| formula | symmetry | theory | result |
|---|---|---|---|
| gold gallium oxide AuGa3O6 | P21/c | hybrid DFT (HSE06) | net moment 0.00 μB per atom |
| strontium aluminum tungsten nitride Sr3AlWN5 | C2/c | DFT (r2SCAN) | volume 16.5 Å³ per atom |